PdNiSi2 (Pmn21), (100) surface, 10.2 Å film / PBEsol / E_vac − E_F: 4.78 eV